DFT results

With transition-state theory on RPBE//r2SCAN+rVV10, we obtain for the etch step F2(g) → 2 F (together on a further Si), with the surface's Si-Si and Si-H parted (the first reaction of F2 near the Si-Si dimer bond of (*Si)2(*SiH)SiF) on Si(100)-(2×1):H with one H on each dimer atom (lateral cell area of 1.18 nm²) (remark: r2SCAN+rVV10 missed its lab check on barriers; another bond may react more easily; the saddle may be that of another motion) a base-10 logarithm of the forward rate per unoccupied site in s⁻¹, from the gas at 1 Torr, 25 °C of 1.6, a base-10 logarithm of the forward rate per unoccupied site in s⁻¹, from the gas at 1 Torr, 250 °C of 2.5 and a base-10 logarithm of the forward rate per unoccupied site in s⁻¹, from the gas at 1 Torr, 600 °C of 3.2.